{"compound": "FePtB2", "space_group": "Amm2", "method": "r2SCAN+rVV10", "remark": "doubtful: it includes the strain energy of another functional's geometry", "heat of formation [eV per atom]": -0.05}
{"compound": "MgPb3S2Se2", "space_group": "R3m", "method": "r2SCAN", "heat of formation [eV per atom]": -0.85}
{"compound": "Ba2ScSe4", "space_group": "I4/mmm", "method": "PBEsol", "heat of formation [eV per atom]": -1.71}
{"compound": "BAl3N2As2", "space_group": "Cmm2", "method": "vdW-DF-cx", "heat of formation [eV per atom]": -0.50}
{"compound": "Sr3ZnTaNbO9", "space_group": "P3m1", "method": "r2SCAN", "heat of formation [eV per atom]": -3.09}
{"compound": "TiNi2", "space_group": "Fd-3m", "method": "BLYP", "remark": "doubtful: it includes the strain energy of another functional's geometry", "heat of formation [eV per atom]": -0.32}
{"compound": "Cr7Si", "space_group": "Pm-3", "method": "RPA@r2SCAN", "heat of formation [eV per atom]": -0.07}
{"compound": "Ti6RuGa2", "space_group": "P-62m", "method": "r2SCAN+rVV10", "heat of formation [eV per atom]": -0.42}
{"compound": "Mg2HfZrRh2Ga2", "space_group": "P-4m2", "method": "BLYP", "remark": "doubtful: it includes the strain energy of another functional's geometry", "heat of formation [eV per atom]": -0.49}
{"compound": "CoPd2NiSi4", "space_group": "Pm", "method": "HSE06", "remark": "doubtful: it includes the strain energy of another functional's geometry", "heat of formation [eV per atom]": -0.49}
{"compound": "Ta4Se3S5", "space_group": "Cm", "system": "Cm-ordered, unlike-pair fraction 58%", "method": "rSCAN", "remark": "doubtful: it includes the strain energy of another functional's geometry", "heat of formation [eV per atom]": -1.10}
{"compound": "ScCu7O12", "space_group": "Im-3", "method": "PBEsol", "heat of formation [eV per atom]": -0.87}
{"compound": "BaRh2Sn", "space_group": "R-3m", "method": "LDA+SOC", "heat of formation [eV per atom]": -0.42}
{"compound": "SnO", "space_group": "Pmn21", "method": "MACE-MPA-0 (machine-learned potential)", "remark": "doubtful: it includes the strain energy of another functional's geometry", "heat of formation [eV per atom]": -1.33, "experiment": "SnO (P4/nmm): formation enthalpy = -68.4 kcal/mol (single crystal, 298 K)"}
{"compound": "CuSO4", "space_group": "C2/c", "method": "vdW-DF-cx", "remark": "doubtful: it includes the strain energy of another functional's geometry", "heat of formation [eV per atom]": -1.10, "experiment": "CuSO4 (orthorhombic, Pnma): formation enthalpy = -771.4 kJ/mol, or -1.333 eV/atom"}
{"compound": "Cu2MgGeSe4", "space_group": "I-4", "method": "PBEsol", "heat of formation [eV per atom]": -0.45}
{"compound": "SrGeCl6", "space_group": "Fm-3m", "method": "SCAN", "heat of formation [eV per atom]": -1.47}
{"compound": "Sc2GeTe4", "space_group": "C2/m", "method": "HSE06", "heat of formation [eV per atom]": -1.02}
{"compound": "NbRuCo", "space_group": "P63/mmc", "method": "BEEF-vdW", "heat of formation [eV per atom]": -0.23}
{"compound": "TaNbIr10", "space_group": "C2/m", "method": "SCAN+rVV10", "heat of formation [eV per atom]": -0.46}
{"compound": "FeCo4In5", "space_group": "P4/mmm", "method": "r2SCAN", "remark": "doubtful", "heat of formation [eV per atom]": 0.19}
{"compound": "AuInSnTe4", "space_group": "I-4", "method": "MACE-MPA-0 (machine-learned potential)", "heat of formation [eV per atom]": -0.23}
{"compound": "Ti2MoC2", "space_group": "P-6m2", "method": "WC", "remark": "doubtful: it includes the strain energy of another functional's geometry", "heat of formation [eV per atom]": -0.56}
{"compound": "BiTiO3", "space_group": "R-3c", "method": "vdW-DF-C09", "remark": "doubtful: it includes the strain energy of another functional's geometry", "heat of formation [eV per atom]": -2.31}
{"compound": "Ti5CrN6", "space_group": "C2/m", "method": "HSE06", "remark": "not the ground state; doubtful", "heat of formation [eV per atom]": -1.63}
{"compound": "Hf3Zr2NbN6", "space_group": "P3m1", "method": "rSCAN", "remark": "doubtful: it includes the strain energy of another functional's geometry", "heat of formation [eV per atom]": -1.83}
{"compound": "Cu6AlSn", "space_group": "P-6m2", "method": "LDA", "remark": "doubtful: it includes the strain energy of another functional's geometry", "heat of formation [eV per atom]": -0.07}
{"compound": "Rb3AlF6", "space_group": "I4/m", "method": "rSCAN", "remark": "doubtful: it includes the strain energy of another functional's geometry", "heat of formation [eV per atom]": -3.43}
{"compound": "Ba2Ag2ZnO2S2", "space_group": "I4/mmm", "method": "LDA", "heat of formation [eV per atom]": -1.71}
{"compound": "CdB2O4", "space_group": "Cccm", "method": "SCAN", "remark": "doubtful: it includes the strain energy of another functional's geometry", "heat of formation [eV per atom]": -2.18}
{"compound": "BaLuCuFeO5", "space_group": "P4mm", "method": "r2SCAN", "remark": "not the ground state", "heat of formation [eV per atom]": -2.41}
{"compound": "ZrTe3", "space_group": "P4/mmm", "method": "HSE06", "remark": "doubtful: it includes the strain energy of another functional's geometry", "heat of formation [eV per atom]": -0.10}